Co1 Si2, (111) slab, ca. 12 Å thick, outermost silicon exchanged for tungsten
functional: PBE
work function: 4.25 eV

Ni5PtSi3 (space group Amm2)
functional: PBEsol
volume: 11.5 Å³/atom